Computed values

PBEsol on rescaled r²SCAN geometries gives F at a vacancy trap on the V sublattice of N1 V2 (P-31m) (remark: not checked against measurements) a log₁₀ cv for 50% F trapping at 100 °C (cv in vacancies per host atom) of -29.9, a log₁₀ cv for 50% F trapping at 400 °C (cv in vacancies per host atom) of -16.9 and a log₁₀ cv for 50% F trapping at 800 °C (cv in vacancies per host atom) of -10.9.